Calculated properties

Within r2SCAN+rVV10, In3Ga2As5 (space group R3m) is found to have a cell volume per atom of 26 Å³/atom.

Within r2SCAN, Ac2Sn2O7 (space group Fd-3m) is found to have a clamped-ion permittivity ε$_∞$ computed with the r2SCAN functional of 4.12.

Within r2SCAN, Ti$_4$GaC$_3$ MAX phase is found to have an enthalpy of formation of -0.9 eV/atom.

Within r2SCAN, ZrNb$_2$WMoO$_{13}$ (space group #6) is found to have a density of 4.98 g/cm³ and an atomisation energy per atom of 6.48 eV/atom.

LiHgI$_3$ (space group #1) was studied in r2SCAN+rVV10, where its cell volume per atom equals 37 Å³/atom.

Within r2SCAN, a neutral Al vacancy in Hf3AlC2 (space group P-3m1) is found to have a ΔM$_{tot}$ per vacancy of 0.00 μ_B.

Within r2SCAN, BiAlB2O6 (space group R-3c, No. 167) is found to have an enthalpy of formation of -2.5 eV/atom.

Within r2SCAN, Sc$_4$Hf$_4$Hg$_3$PbB$_{12}$ (space group #156) is found to have a density of 9.64 g/cm³, a formation energy with respect to competing phases of 59 meV atom⁻¹, an atomisation energy per atom of 5.81 eV/atom and a DOS at E$_F$ of 0.33 per eV per atom.